Calculated properties

- InSe2V (P-6m2, no. 187), strained +2.25% in shear between [0001] and [1-100]: HSE06 (remark: without LO-TO splitting) highest phonon wavenumber at q = 0 (without LO–TO splitting) 400 1/cm
- Cs2NaGaH6 (Fm-3m): LDA (remark: without LO-TO splitting) highest phonon wavenumber at q = 0 (without LO–TO splitting) 1405 1/cm
- Co2GaLiO4 (I-42m, no. 121): PBEsol enthalpy of formation -1.30 eV/atom
- AlB2 (P6/mmm, no. 191): LDA density of states within about 0.4 eV of the Fermi energy 0.121 states/eV per atom
- Zn5CdS2Se4 (P1): SCAN calculated band-gap energy 1.80 eV
- Ag4C2O5S (Pm, no. 6): r²SCAN atomic volume 13.9 Å³/atom
- rutile IrO2, uniaxial [100] strain of +1%: HISS density of states within about 0.2 eV of the Fermi energy 0.359 states/eV per atom, strain energy 0.444 meV per atom, longitudinal stress in uniaxial tension (+) or compression (−) 1.425 GPa
- BiCuO4 (I-4, no. 82): PBEsol (remark: doubtful: the gap is so narrow that the bands may be inverted) CBM effective mass 0.55 m_0